formula  case  functional  remark  excess energy over the rutile end members, 0.5 TiO2 + 0.5 SnO2 [meV per formula unit]
superlattice built from repeated rutile TiO2/SnO2 (110) bilayers  1 and 1 cation planes in turn, stress-free  DFT (LDA)  not checked against measurements  102.6